DFT results

ωB97M-V//ωB97X-D3(BJ) predicts that the gas-phase ion-pair formation e⁻ + WF5(OEt) → WF4(OEt)⁺ + F⁻ + e⁻ (remark: not checked against measurements) has a thermochemical threshold energy at 0 K of 9.38 eV.